Simulation summary

According to DFT-PBEsol, a neutral H interstitial in MgC4H4O4 (space group C2) (26-atom cell) has a largest shift of a host atom of 0.541 Å.
At the DFT (LDA) level, a neutral F interstitial in SiO2 (space group C2221) (36-atom cell) shows a largest shift of a host atom of 0.586 Å.
At the DFT-PBE level, neutral interstitial indium (In_i) in ScIn3O6 (space group #146) (30-atom cell) shows a largest shift of a host atom of 1.879 Å.
According to DFT-PBEsol, neutral interstitial silicon (Si_i) in TaSiC2 (space group #186) (32-atom cell) has a largest shift of a host atom of 0.288 Å.
At the r2SCAN+rVV10 level, neutral interstitial oxygen (O_i) in CrOCl (space group #59) (24-atom cell) shows a largest shift of a host atom of 0.956 Å.
According to DFT-PBEsol, a neutral B interstitial in WMoN2 (space group P63/mmc) (32-atom cell) has a largest shift of a host atom of 0.590 Å.
According to DFT-PBEsol, neutral interstitial aluminum (Al_i) in GaAlPN (space group #25) (32-atom cell) has a largest shift of a host atom of 0.617 Å.
At the DFT-PBE level, the neutral hydrogen interstitial (H_i) in Sc2PBr3 (space group #123) (24-atom cell) shows a largest shift of a host atom of 0.142 Å.
According to DFT-PBEsol, the neutral hydrogen interstitial (H_i) in ordered Mg0.5Zn0.5Se (space group #156) (36-atom cell) has a largest shift of a host atom of 0.111 Å.
According to DFT-PBE, neutral interstitial fluorine (F_i) in Ca3PbF8 (space group #123) (24-atom cell) has a largest shift of a host atom of 1.403 Å.
According to DFT (LDA), the neutral nitrogen interstitial (N_i) in ordered Ta0.5Nb0.5C (space group #123) (32-atom cell) has a largest shift of a host atom of 0.217 Å.
At the DFT-r2SCAN level, neutral interstitial nitrogen (N_i) in ordered Sc0.25Ga0.25Al0.5N (space group #6) (32-atom cell) shows a largest shift of a host atom of 0.726 Å.